First-principles data

| Crystal | System | Functional | Remark | Result |
|---|---|---|---|---|
| gaseous SnMe3(NHMe) | name: trimethyl(methylamido)tin | r2SCAN-D4//ωB97X-D3(BJ) | not checked against measurements | vertical ionization energy 7.79 eV; adiabatic ionisation energy 7.20 eV |
| clean α-Al2O3(0001) | Cl atom (in Cl5Si2; bonded to Si, and to Al of the surface; Cl-Si 2.39 Å, Cl-surface Al 2.39 Å) of reacted Si2Cl6 (split into Cl5Si2 (on Al and O) and Cl (on Al)), areal coverage of 0.73 per square nanometer | PBEsol ΔSCF on r2SCAN+rVV10 geometries | not checked against measurements; other products may be lower | Cl 2p3/2 binding energy shift relative to Cl bonded to Si in gas-phase Si2Cl6 -2.59 eV |